{"compound": "Ru3Se8", "space_group": "R-3", "method": "r2SCAN meta-GGA", "mean Ru Bader volume [Å3]": 15.4, "mean Se Bader volume [Å3]": 21.4}